First-principles data

HSE06 run on 4H-SiC, F(C)-V(C) pair, both on k sites of C, spin moment 1 μB in charge state 0 and 0 μB in charge state -1 (remark: the carrier changes its orbital on the way; one vibration describes it poorly; such barriers missed their lab check, and real ones can be far lower) finished: Marcus-theory energy barrier to hole capture, initial charge -1 = 1.00 eV
HSE06 run on indium gallium zinc oxide InGaZnO4 (P2/m), O(i)-O(i) pair, ordered cations, spin moment of 1 μB in the +1 charge state and 0 μB in the 0 charge state (remark: one charge is never the lowest (negative U); the pair isn't bound at some charges; one vibration describes it poorly; from an extrapolated curve; such barriers missed their lab check, and real ones can be far lower) finished: ΔEb for e⁻ capture (Marcus), initial charge state +1 = 0.12 eV, classical thermal barrier for hole capture from the 1D configuration-coordinate model, starting charge state 0 = 0.05 eV, Marcus-theory energy barrier to hole capture, initial charge 0 = 0.09 eV